Computed values

When the nickel copper sulfide NiCuS$_{2}$ (P$\bar{4}$m2, no. 115) is calculated with hybrid DFT (HSE06), the density of states within about 0.4 eV of the Fermi level is 0.665 states/eV per atom. We ran DFT (r2SCAN) on W$_{6}$PbGe$_{2}$P$_{3}$ (Cmm2, no. 35) and found that its density of states within about 0.4 eV of the Fermi level is 0.438 states/eV per atom, its highest zone-centre vibration of the computed cell is 397.9 cm⁻¹ and its energy of mixing from W2GeP and W2PbP in the P4mm structure is 82.35 meV/atom. We ran DFT (r2SCAN) on Pt3Se8 (R-3) and found that its density of states within about 0.4 eV of the Fermi level is 0.463 states/eV per atom. We ran DFT (r2SCAN) on intermetallic Ba$_{3}$Sr$_{3}$Zn$_{2}$ (Immm, no. 71) and found that its density of states within about 0.4 eV of the Fermi level is 1.028 states/eV per atom, its highest zone-centre vibration of the computed cell is 107.9 cm⁻¹ and its energy of mixing from Sr3Zn and Ba3Zn in the P4/mmm structure is -0.674 meV/atom.